{"formula": "a-InGaZnO4 at a low density of 4.75 g/cm³", "case": "O atom (bonded to 1 In and 2 Ga; 2.85 Å from the defect) at an O vacancy holding one H (charge +1; as H on metal; the missing O was bonded to 1 In, 2 Ga and 1 Zn; nearest metals Ga at 1.9 Å, Ga at 2.2 Å, In at 2.3 Å, Zn at 2.5 Å and Ga at 3.0 Å)", "xc": "HSE06 on r2SCAN geometries", "remark": "such values missed their lab check; a learned potential made the glass", "quadrupole coupling C_Q of ¹⁷O [MHz]": 5.41}